First-principles data

GGA-PBE predicts that hexagonal TaNb5N6 (space group P-6m2, No. 187) (at 10 gigapascals) has a density of states within about 0.4 eV of the Fermi level of 0.200 states/eV per atom.

r2SCAN+D3(BJ) gives hexagonal TaPI (space group P-6m2, No. 187) (P-6m2-type order, 35% pairs of dissimilar atoms) a density of states within about 0.4 eV of the Fermi level of 0.543 states/eV per atom and an energy relative to the P-6m2 order with 30% unlike pairs of -102.2 meV/atom.

r2SCAN+rVV10 predicts that tetragonal Ta3SbSe10 (space group P4mm, No. 99) has a density of states within about 0.4 eV of the Fermi level of 0.315 states/eV per atom.

GGA-PBE gives hexagonal TaCo6Ge6 (space group P6/mmm, No. 191) (+1% axial strain in the [1-100] direction) a density of states within about 0.4 eV of the Fermi level of 0.777 states/eV per atom, an energy relative to the unstrained cell of 1.001 meV/atom and a uniaxial stress, positive in tension of 2.523 GPa.

GGA-PBE predicts that monoclinic ordered Ta1.5Nb1.5CN2 (space group Cm, No. 8) (at 7.5 gigapascals) has a density of states within about 0.4 eV of the Fermi level of 0.327 states/eV per atom.

GGA-PBE gives Ni (remark: doubtful: the average over energy may be far from the value at the Fermi level itself, and can even change the other way) a density of states within about 0.4 eV of the Fermi level of 2.158 states/eV per atom.

GGA-PBEsol gives Mn2PdZn (space group P4/mmm) a density of states within about 0.4 eV of the Fermi level of 0.822 states/eV per atom and a largest spin moment on one atom of 3.382 μB.

GGA-PBE predicts that CdZnV4O8 (space group F-43m) has a density of states within about 0.4 eV of the Fermi level of 0.394 states/eV per atom, a spin polarisation near the Fermi level of -16.49 % and a largest spin moment on one atom of 1.052 μB.

GGA-PBEsol gives trigonal ordered Sb2Se0.75Te0.25 (space group P3m1, No. 156) (under biaxial strain of -3.6% in the (0001) plane, other dimensions fixed) (remark: doubtful) a density of states within about 0.4 eV of the Fermi level of 0.399 states/eV per atom.

GGA-PBE predicts that Mo2S3Te (space group Ima2) (on the lattice of Sn2S3Te) has a density of states within about 0.4 eV of the Fermi level of 0.748 states/eV per atom, a spin polarisation near the Fermi level of 0.61 % and a largest spin moment on one atom of 0.433 μB.

GGA-PBEsol predicts that Au2NiSn3 (space group R-3c) has a density of states within about 0.4 eV of the Fermi level of 0.422 states/eV per atom.

PBE+D2 gives hexagonal Ti3V2Ge3 (space group P63/mcm, No. 193) (+1.6% axial strain in the [0001] direction) a density of states within about 0.4 eV of the Fermi level of 0.764 states/eV per atom.

GGA-PBEsol predicts that CsCl-type MnZn (under biaxial strain of -3.6% in the (001) plane) has a density of states within about 0.4 eV of the Fermi level of 0.639 states/eV per atom and a largest spin moment on one atom of 3.339 μB. In the lab, unstrained Mn0.50Zn0.50 (alloy, β1, CsCl type, Pm-3m) shows an ordered moment of 3.4 μB (for Mn, canted, total Mn moment, neutron diffraction).

LDA predicts that monoclinic ordered TaW0.5Mo0.5S4 (space group Cm, No. 8) (applied [010]–[100] shear of +1.5%) has a density of states within about 0.4 eV of the Fermi level of 0.413 states/eV per atom, an energy relative to the unstrained cell of 0.252 meV/atom and a shear stress of 0.304 GPa.

GGA-PBE gives MgCo6Ge6 (space group P6/mmm) (-0.5% biaxial strain in the (10-10) plane) a density of states within about 0.4 eV of the Fermi level of 0.582 states/eV per atom, an energy relative to the unstrained cell of 0.681 meV/atom and a mean in-plane stress, positive in tension of -1.824 GPa.

GGA-PBE predicts that tetragonal BaCuIrAs2 (space group I-4m2, No. 119) has a density of states within about 0.4 eV of the Fermi level of 0.667 states/eV per atom.